First-principles data

| Formula | Space group | Theory | Formation enthalpy [eV/atom] |
|---|---|---|---|
| orthorhombic Sr2ZnBi2 | Cmc2_1 | r2SCAN | -0.8 |
| cubic ScPdNi4 | F-43m | r²SCAN+rVV10 | -0.4 |
| Mg3ZnSTe3 | R3m | HSE06 | -1.0 |
| monoclinic BaPbC4N4S4 | C2 | HSE06 | -0.2 |